First-principles data

| Formula | Space group | Case | Method | Remark | Computed band gap [eV] | measured |
|---|---|---|---|---|---|---|
| SrGeP₂ | I-42d, no. 122 | - | DSH | - | 1.46 | - |
| CdZr2N | R-3m | on the lattice of MgZr2N | MS-PBEl | - | 0.00 | - |
| HfNi₂Si₂ | I4/mmm, no. 139 | under 15 GPa pressure | LDA | - | 0.00 | - |
| SnO₂ | Pbca, no. 61 | (001) in-plane biaxial strain of +1.5%, no out-of-plane cell relaxation | CAM-B3LYP | doubtful: this method may have relaxed the cell to another structure than the given one | 5.19 | unstrained SnO2 (phase not stated): band gap = 3.6 eV (bulk, approximate) |
| MgNiO₂ | I4₁/amd, no. 141 | - | OFR2 | not the ground state | 0.25 | - |
| BeAg₂SnTe₃Se | P1, no. 1 | - | PBEsol | - | 0.29 | - |
| CaRhO6Br | P312 | on the lattice of CaRhO6I | RS-DDH | - | 1.29 | - |
| InPd₂Ga | Cmcm, no. 63 | - | LDA | - | 0.00 | - |